At the HSE06 + one-dimensional multiphonon theory level, a vacancy on the O sublattice paired with C at the O position in m-HfO2 (O sites with 4 Hf ligands, mean bond length 2.20 Å, and 3 Hf ligands, mean bond length 2.08 Å, net spin moment 1 μB when the charge is +3 and 0 μB when it is +2, metastable geometry at charge +3) (remark: it has rearranged away from the named sites; one charge is never the lowest (negative U); the host also self-traps holes; the repulsion is overstated; such values missed their lab check badly, and real capture can be far faster) shows a hole trapping cross-section at 300 K, direct multiphonon mechanism, trap charge +2 before capture of 6.5e-23 cm², a hole trapping cross-section at 450 K, direct multiphonon mechanism, trap charge +2 before capture of 1.2e-21 cm², a hole capture coefficient C_p at 300 K by direct multiphonon capture, initial charge state +2 of 4.3e-16 cm³/s and an E_a of the hole-capture cross-section σ_p(T) around 300 K (initial charge state q = +2) of 0.19 eV.